First-principles data

* In3AlP3Sb (R3m): HSE06 theoretical band gap 0.16 eV
* Hf4Si2AsPTe4 (I-42m): rVV10 theoretical band gap 0.00 eV
* CuNaSe (Cmcm), under 2 GPa pressure: PBEsol theoretical band gap 1.30 eV
* Mo2TiTa (Cmmm): optB88-vdW theoretical band gap 0.00 eV
* AuSr2As (R3m): HSE06 theoretical band gap 0.75 eV
* Nb (Fddd): rev-vdW-DF2 theoretical band gap 0.00 eV [lab value: Nb (phase not stated): band gap 0 eV (a metal, no gap)]
* CdSrCs2Cl6 (Fm-3m), under biaxial strain of +1.6% in the (110) plane: WC theoretical band gap 3.91 eV
* Al2GaInP2Sb2 (P2), +2.4% (001) biaxial strain, out-of-plane dimension fixed: HSE06 theoretical band gap 0.78 eV